Relaxed structures from a DFT study of Cr on Si's site at the Lomer edge dislocation in Si (Fd-3m)

They can include metastable forms and reference structures, such as a clean host or a free molecule. Learned potentials proposed many of the starting structures, and made any amorphous part.

The defect in the dipole's cell (CrSi559, net moment 4 μB), relaxed in r2SCAN:
560
Lattice="19.118 -19.3038 -1.9265 19.1181 19.3038 1.9234 0 0 15.3992" pbc="T T T"
Si 19.205 -17.246 0.001
Si 21.219 -15.86 0
Si 17.392 -15.842 0
Si 15.894 -11.686 -0.002
Si 19.633 -11.734 -0.001
Si 23.475 -11.72 -0.001
Si 12.126 -11.566 0
Si 25.453 -10.351 -0.002
Si 10.196 -10.298 0.002
Si 14.051 -10.299 0.001
Si 17.783 -10.32 -0.001
Si 21.555 -10.335 -0.002
Si 8.275 -6.475 0.003
Si 12.113 -6.475 0.002
Si 15.824 -6.31 0.001
Si 19.533 -6.185 -0.001
Si 23.418 -6.132 -0.01
Si 31.309 -6.059 0.019
Si 27.376 -5.987 -0.018
Si 10.195 -5.239 0.003
Si 6.494 -5.024 0.003
Si 13.897 -5.023 0.002
Si 17.577 -4.81 0
Si 21.398 -4.791 -0.006
Si 25.302 -4.676 -0.043
Si 33.365 -4.748 0.001
Si 29.393 -4.579 -0.024
Si 8.999 -1.243 0.002
Si 11.38 -1.243 0.003
Si 5.415 -0.762 0.003
Si 14.96 -0.761 0.001
Si 1.551 -0.706 0.003
Si 18.823 -0.701 0.001
Si 35.92 -0.667 -0.001
Si 22.682 -0.648 0
Si 31.987 -0.558 -0.011
Si 26.513 -0.539 -0.048
Si 18.854 -18.59 1.926
Si 17.583 -14.486 1.924
Si 21.4 -14.489 1.925
Si 19.533 -13.103 1.924
Si 23.399 -13.124 1.924
Si 15.822 -13.001 1.922
Si 10.194 -9.019 1.927
Si 14.048 -9.016 1.927
Si 17.784 -8.983 1.924
Si 21.559 -8.94 1.92
Si 25.459 -8.91 1.919
Si 29.316 -8.911 1.922
Si 8.265 -7.75 1.928
Si 12.127 -7.751 1.927
Si 15.894 -7.624 1.926
Si 19.628 -7.556 1.923
Si 23.477 -7.546 1.914
Si 27.384 -7.45 1.907
Si 10.191 -3.992 1.927
Si 6.583 -3.722 1.928
Si 13.799 -3.722 1.926
Si 17.379 -3.454 1.924
Si 21.209 -3.425 1.922
Si 25.16 -3.33 1.915
Si 33.474 -3.344 1.922
Si 29.321 -3.108 1.896
Si 8.504 -2.476 1.927
Si 11.879 -2.476 1.927
Si 4.989 -2.096 1.927
Si 15.393 -2.093 1.925
Si 19.191 -2.045 1.924
Si 23.052 -2.007 1.918
Si 35.578 -2.02 1.924
Si 27.043 -1.873 1.883
Si 31.578 -1.897 1.918
Si 7.939 1.901 1.927
Si 12.439 1.901 1.927
Si 3.942 2.027 1.927
Si 16.436 2.026 1.927
Si 20.291 2.061 1.929
Si 24.067 2.12 1.941
Si 34.527 2.095 1.922
Si 27.619 2.449 1.905
Si 30.992 2.448 1.906
Si 10.189 3.12 1.927
Si 14.334 3.348 1.927
Si 6.045 3.352 1.926
Si 18.28 3.441 1.929
Si 22.097 3.478 1.937
Si 25.704 3.709 1.922
Si 32.913 3.703 1.917
Si 29.307 3.969 1.914
Si 8.259 7.498 1.926
Si 12.13 7.492 1.927
Si 16.037 7.571 1.928
Si 19.875 7.565 1.928
Si 23.612 7.619 1.926
Si 27.38 7.739 1.924
Si 10.196 8.941 1.925
Si 14.062 8.936 1.928
Si 17.955 8.959 1.928
Si 21.725 8.982 1.927
Si 25.459 9.005 1.926
Si 23.686 12.991 1.927
Si 16.131 13.132 1.931
Si 19.988 13.106 1.928
Si 18.129 14.496 1.927
Si 21.937 14.488 1.926
Si 21.219 -15.86 3.85
Si 17.392 -15.842 3.85
Si 15.892 -11.689 3.85
Si 19.633 -11.734 3.848
Si 23.475 -11.719 3.848
Si 17.781 -10.321 3.849
Si 21.554 -10.335 3.846
Si 25.453 -10.349 3.845
Si 19.529 -6.188 3.848
Si 23.399 -6.155 3.847
Si 27.355 -6.018 3.844
Si 31.278 -6.03 3.846
Si 17.576 -4.811 3.849
Si 21.395 -4.797 3.847
Si 25.289 -4.725 3.842
Si 33.343 -4.738 3.848
Si 29.317 -4.555 3.837
Si 18.838 -0.705 3.85
Si 22.715 -0.663 3.847
Si 35.91 -0.667 3.849
Si 26.662 -0.551 3.837
Si 31.968 -0.551 3.846
Si 20.654 0.714 3.85
Si 24.527 0.769 3.847
Si 34.1 0.764 3.848
Si 28.121 1.237 3.843
Si 30.504 1.234 3.846
Si 25.61 5.012 3.847
Si 33.014 5.008 3.843
Si 29.311 5.217 3.842
Si 27.396 6.462 3.848
Si 31.232 6.458 3.846
Si 19.204 -17.246 3.85
Si 12.123 -11.573 3.851
Si 14.048 -10.303 3.851
Si 8.273 -6.474 3.852
Si 12.112 -6.475 3.851
Si 15.823 -6.31 3.85
Si 10.193 -5.238 3.852
Si 6.491 -5.023 3.852
Si 13.896 -5.023 3.851
Si 9 -1.242 3.852
Si 11.381 -1.243 3.852
Si 5.413 -0.762 3.852
Si 14.967 -0.761 3.851
Si 1.545 -0.707 3.852
Si 12.834 0.55 3.851
Si 7.545 0.55 3.852
Si 3.607 0.673 3.852
Si 16.776 0.672 3.851
Si 10.191 4.582 3.851
Si 14.211 4.746 3.852
Si 6.172 4.75 3.851
Si 18.104 4.81 3.853
Si 21.913 4.825 3.859
Si 8.231 6.049 3.851
Si 12.152 6.045 3.852
Si 16.106 6.17 3.853
Si 19.967 6.202 3.856
Si 23.684 6.304 3.85
Si 17.961 10.347 3.853
Si 21.728 10.317 3.853
Si 25.459 10.289 3.852
Si 14.071 10.36 3.86
Si 16.047 11.732 3.854
Si 19.886 11.739 3.853
Si 23.617 11.678 3.852
Si 12.155 11.808 3.86
Si 22.123 15.845 3.851
Si 18.301 15.869 3.851
Si 20.315 17.253 3.851
Si 18.854 -18.59 5.775
Si 17.584 -14.485 5.775
Si 21.4 -14.488 5.774
Si 19.534 -13.102 5.774
Si 23.399 -13.122 5.774
Si 15.823 -13.001 5.777
Si 10.193 -9.018 5.776
Si 14.048 -9.016 5.774
Si 17.783 -8.984 5.774
Si 21.554 -8.947 5.774
Si 25.453 -8.918 5.774
Si 29.313 -8.913 5.774
Si 8.264 -7.75 5.777
Si 12.126 -7.75 5.776
Si 15.893 -7.624 5.775
Si 19.627 -7.557 5.774
Si 23.47 -7.557 5.774
Si 27.378 -7.464 5.774
Si 10.191 -3.992 5.777
Si 6.583 -3.721 5.777
Si 13.8 -3.722 5.776
Si 17.382 -3.455 5.774
Si 21.212 -3.429 5.774
Si 25.164 -3.336 5.773
Si 33.468 -3.343 5.775
Si 29.317 -3.108 5.774
Si 8.504 -2.476 5.776
Si 11.879 -2.476 5.777
Si 4.987 -2.096 5.777
Si 15.396 -2.094 5.775
Si 19.195 -2.047 5.775
Si 23.057 -2.013 5.774
Si 35.574 -2.02 5.774
Si 27.059 -1.889 5.775
Si 31.573 -1.895 5.774
Si 7.938 1.901 5.776
Si 12.441 1.9 5.776
Si 3.941 2.027 5.777
Si 16.442 2.025 5.776
Si 20.302 2.054 5.775
Si 24.102 2.094 5.775
Si 34.526 2.096 5.773
Si 27.624 2.465 5.773
Si 31.001 2.466 5.774
Si 10.189 3.119 5.776
Si 14.337 3.347 5.777
Si 6.045 3.352 5.776
Si 18.288 3.437 5.776
Si 22.117 3.46 5.776
Si 25.706 3.715 5.775
Si 32.922 3.713 5.773
Si 29.314 3.982 5.774
Si 8.258 7.497 5.775
Si 12.128 7.493 5.776
Si 16.038 7.569 5.78
Si 19.873 7.569 5.777
Si 23.615 7.616 5.776
Si 27.383 7.735 5.775
Si 10.193 8.942 5.774
Si 14.063 8.932 5.782
Si 17.954 8.96 5.778
Si 21.727 8.98 5.777
Si 25.462 9.003 5.776
Si 29.315 9.004 5.775
Si 23.682 12.993 5.776
Si 16.116 13.138 5.776
Si 19.98 13.109 5.776
Si 18.117 14.498 5.776
Si 21.931 14.488 5.776
Si 19.205 -17.246 7.7
Si 21.22 -15.86 7.699
Si 17.393 -15.842 7.699
Si 15.894 -11.686 7.701
Si 19.633 -11.734 7.7
Si 23.475 -11.719 7.701
Si 12.126 -11.566 7.701
Si 10.196 -10.299 7.702
Si 14.05 -10.299 7.7
Si 17.783 -10.32 7.7
Si 21.554 -10.335 7.701
Si 25.453 -10.349 7.703
Si 8.273 -6.475 7.701
Si 12.112 -6.475 7.701
Si 15.822 -6.31 7.699
Si 19.529 -6.188 7.699
Si 23.399 -6.155 7.7
Si 27.355 -6.019 7.704
Si 31.278 -6.03 7.703
Si 10.193 -5.239 7.701
Si 6.491 -5.024 7.702
Si 13.896 -5.023 7.701
Si 17.576 -4.812 7.699
Si 21.395 -4.797 7.701
Si 25.288 -4.725 7.704
Si 33.343 -4.738 7.701
Si 29.317 -4.556 7.712
Si 9 -1.242 7.701
Si 11.381 -1.243 7.702
Si 5.413 -0.762 7.702
Si 14.967 -0.761 7.7
Si 1.545 -0.707 7.701
Si 18.839 -0.705 7.7
Si 22.715 -0.663 7.7
Si 35.91 -0.667 7.699
Si 26.662 -0.551 7.712
Si 31.968 -0.551 7.702
Si 12.834 0.55 7.701
Si 7.545 0.55 7.701
Si 3.607 0.673 7.702
Si 16.776 0.672 7.701
Si 20.654 0.714 7.701
Si 24.527 0.769 7.704
Si 34.1 0.764 7.699
Si 28.121 1.237 7.704
Si 30.504 1.234 7.702
Si 10.19 4.582 7.701
Si 14.211 4.746 7.701
Si 6.171 4.751 7.701
Si 18.106 4.807 7.699
Si 21.915 4.823 7.693
Si 25.61 5.011 7.703
Si 33.014 5.008 7.704
Si 29.311 5.217 7.707
Si 8.23 6.049 7.701
Si 12.151 6.044 7.7
Si 16.109 6.164 7.7
Si 19.969 6.2 7.697
Si 23.684 6.303 7.701
Si 27.396 6.461 7.702
Si 31.232 6.458 7.702
Si 21.725 10.318 7.7
Si 25.457 10.289 7.7
Si 14.058 10.374 7.701
Si 17.956 10.351 7.701
Si 16.04 11.737 7.701
Si 19.882 11.741 7.7
Si 23.615 11.679 7.7
Si 12.133 11.832 7.701
Si 22.12 15.845 7.701
Si 18.296 15.869 7.701
Si 20.312 17.253 7.7
Si 18.859 -18.59 9.624
Si 17.583 -14.486 9.625
Si 21.4 -14.489 9.625
Si 19.533 -13.103 9.625
Si 23.399 -13.124 9.625
Si 15.822 -13.002 9.626
Si 10.194 -9.018 9.626
Si 14.049 -9.014 9.625
Si 17.785 -8.982 9.625
Si 21.56 -8.94 9.627
Si 25.459 -8.91 9.629
Si 29.316 -8.911 9.626
Si 8.264 -7.75 9.626
Si 12.127 -7.75 9.626
Si 15.894 -7.623 9.625
Si 19.629 -7.555 9.625
Si 23.477 -7.546 9.633
Si 27.384 -7.45 9.641
Si 10.191 -3.992 9.626
Si 6.583 -3.722 9.626
Si 13.799 -3.722 9.625
Si 17.379 -3.455 9.624
Si 21.209 -3.425 9.625
Si 25.161 -3.331 9.631
Si 33.475 -3.343 9.627
Si 8.504 -2.477 9.626
Si 11.879 -2.476 9.626
Si 4.989 -2.096 9.627
Si 15.394 -2.093 9.625
Si 19.191 -2.045 9.626
Si 23.052 -2.007 9.63
Si 35.578 -2.02 9.624
Si 31.578 -1.897 9.63
Si 7.939 1.901 9.626
Si 12.439 1.9 9.625
Si 3.942 2.027 9.626
Si 16.436 2.026 9.624
Si 20.291 2.06 9.622
Si 24.068 2.118 9.611
Si 34.527 2.096 9.625
Si 27.619 2.449 9.642
Si 30.993 2.448 9.643
Si 10.188 3.12 9.625
Si 14.334 3.348 9.626
Si 6.045 3.352 9.626
Si 18.281 3.44 9.625
Si 22.099 3.477 9.617
Si 25.704 3.708 9.629
Si 32.914 3.703 9.63
Si 29.308 3.969 9.635
Si 8.258 7.497 9.626
Si 12.128 7.492 9.625
Si 16.039 7.568 9.622
Si 19.876 7.564 9.623
Si 23.612 7.618 9.624
Si 27.38 7.739 9.625
Si 10.193 8.942 9.627
Si 14.063 8.932 9.62
Si 17.956 8.957 9.623
Si 21.725 8.981 9.624
Si 25.459 9.005 9.625
Si 23.682 12.992 9.625
Si 16.116 13.138 9.626
Si 19.98 13.108 9.625
Si 18.117 14.498 9.626
Si 21.931 14.488 9.625
Si 29.321 -3.109 9.652
Si 27.044 -1.874 9.665
Si 19.204 -17.246 11.55
Si 21.219 -15.861 11.549
Si 17.391 -15.843 11.549
Si 15.894 -11.686 11.55
Si 19.633 -11.734 11.55
Si 23.475 -11.72 11.549
Si 17.783 -10.319 11.55
Si 21.555 -10.335 11.55
Si 15.824 -6.309 11.549
Si 19.534 -6.185 11.549
Si 31.309 -6.059 11.531
Si 17.577 -4.81 11.55
Si 33.366 -4.748 11.548
Si 14.96 -0.761 11.549
Si 18.823 -0.702 11.549
Si 35.92 -0.667 11.548
Si 22.681 -0.648 11.548
Si 20.634 0.721 11.547
Si 24.477 0.805 11.532
Si 34.106 0.761 11.548
Si 18.103 4.81 11.55
Si 21.914 4.823 11.548
Si 16.105 6.17 11.55
Si 19.968 6.201 11.549
Si 23.68 6.306 11.55
Si 31.233 6.462 11.549
Si 17.962 10.345 11.548
Si 21.728 10.317 11.549
Si 25.458 10.289 11.549
Si 14.071 10.36 11.542
Si 16.048 11.73 11.547
Si 19.885 11.739 11.549
Si 23.616 11.678 11.549
Si 12.155 11.808 11.542
Si 22.123 15.845 11.55
Si 20.315 17.253 11.55
Si 12.125 -11.566 11.55
Si 25.453 -10.351 11.551
Si 10.196 -10.298 11.551
Si 14.05 -10.299 11.55
Si 8.274 -6.475 11.551
Si 12.113 -6.475 11.55
Si 23.418 -6.132 11.557
Si 27.376 -5.988 11.566
Si 10.194 -5.239 11.551
Si 6.494 -5.024 11.551
Si 13.897 -5.022 11.55
Si 21.398 -4.79 11.553
Si 25.301 -4.676 11.589
Si 29.392 -4.579 11.573
Si 8.999 -1.243 11.551
Si 11.379 -1.244 11.551
Si 5.415 -0.762 11.551
Si 1.551 -0.706 11.55
Si 31.987 -0.558 11.56
Si 26.516 -0.541 11.597
Si 7.547 0.55 11.551
Si 12.831 0.551 11.55
Si 3.61 0.673 11.551
Si 16.767 0.674 11.55
Si 28.082 1.189 11.57
Si 30.479 1.199 11.561
Si 10.19 4.582 11.55
Si 14.211 4.746 11.55
Si 6.172 4.75 11.551
Si 25.605 5.015 11.55
Si 33.013 5.009 11.552
Si 29.311 5.226 11.552
Si 8.231 6.048 11.551
Si 12.152 6.044 11.55
Si 27.392 6.464 11.55
Si 18.301 15.869 11.55
Si 18.858 -18.591 13.476
Si 17.583 -14.486 13.474
Si 21.4 -14.489 13.474
Si 19.533 -13.103 13.474
Si 23.399 -13.124 13.474
Si 15.823 -13.002 13.473
Si 10.194 -9.017 13.476
Si 14.049 -9.014 13.475
Si 17.785 -8.981 13.474
Si 21.56 -8.94 13.473
Si 25.459 -8.911 13.474
Si 29.319 -8.911 13.474
Si 8.264 -7.75 13.477
Si 12.127 -7.75 13.476
Si 15.895 -7.623 13.475
Si 19.63 -7.554 13.473
Si 23.477 -7.546 13.473
Si 27.386 -7.457 13.474
Si 10.191 -3.994 13.476
Si 6.588 -3.723 13.477
Si 13.794 -3.723 13.476
Si 17.366 -3.454 13.474
Si 21.182 -3.416 13.473
Si 33.561 -3.357 13.474
Si 25.145 -3.184 13.472
Si 29.534 -3.122 13.474
Si 8.506 -2.477 13.476
Si 11.877 -2.476 13.477
Si 4.997 -2.095 13.477
Si 15.385 -2.092 13.475
Si 19.172 -2.043 13.475
Si 23.012 -1.996 13.474
Si 35.626 -2.027 13.474
Cr 27.254 -1.922 13.477
Si 31.69 -1.944 13.474
Si 7.939 1.901 13.476
Si 12.438 1.901 13.476
Si 3.942 2.027 13.476
Si 16.435 2.027 13.475
Si 20.289 2.061 13.475
Si 24.071 2.113 13.475
Si 34.526 2.095 13.473
Si 27.617 2.465 13.473
Si 30.984 2.45 13.474
Si 10.188 3.12 13.476
Si 14.333 3.349 13.476
Si 6.045 3.351 13.476
Si 18.279 3.441 13.476
Si 22.1 3.474 13.476
Si 25.696 3.714 13.475
Si 32.91 3.7 13.473
Si 29.307 3.979 13.474
Si 8.259 7.497 13.476
Si 12.13 7.492 13.475
Si 16.037 7.571 13.475
Si 19.875 7.565 13.475
Si 23.612 7.618 13.475
Si 27.379 7.739 13.474
Si 10.196 8.941 13.477
Si 14.062 8.936 13.474
Si 17.955 8.958 13.475
Si 21.725 8.982 13.475
Si 25.458 9.005 13.475
Si 23.686 12.991 13.474
Si 16.131 13.131 13.471
Si 19.988 13.106 13.474
Si 18.129 14.496 13.475
Si 21.937 14.488 13.475
Si 7.547 0.551 15.401
Si 12.831 0.551 15.401
Si 3.61 0.673 15.402
Si 16.767 0.675 15.401
Si 20.634 0.721 15.403
Si 24.474 0.807 15.42
Si 34.106 0.761 15.398
Si 28.081 1.189 15.377
Si 30.478 1.198 15.387
Si 10.191 4.582 15.401
Si 14.211 4.746 15.401
Si 6.172 4.75 15.4
Si 18.103 4.81 15.401
Si 21.914 4.823 15.403
Si 25.605 5.015 15.399
Si 33.013 5.009 15.395
Si 29.311 5.226 15.396
Si 8.231 6.048 15.401
Si 12.152 6.044 15.401
Si 16.106 6.17 15.401
Si 19.968 6.201 15.402
Si 23.681 6.306 15.401
Si 27.392 6.464 15.399
Si 31.233 6.462 15.399
Si 17.961 10.347 15.401
Si 21.727 10.317 15.4
Si 25.458 10.29 15.4
Si 14.066 10.368 15.401
Si 16.047 11.734 15.401
Si 19.885 11.741 15.401
Si 23.616 11.679 15.4
Si 12.15 11.821 15.401
Si 22.137 15.843 15.4
Si 18.336 15.864 15.4
Si 20.335 17.252 15.4
